Simulation summary

With r²SCAN, we obtain for hafnium oxide (HfO2) [P2_1/c] (baddeleyite structure, a < b < c, β = 100°, (101)[010] shear, all other stress components relaxed) a d(Hf–O) of the most stretched bond at shear strain γ = 15.8% of 2.601 Å, a d(Hf–O) of the most stretched bond at shear strain γ = 16.5% of 2.643 Å and a d(Hf–O) of the most stretched bond at shear strain γ = 17.5% of 2.713 Å.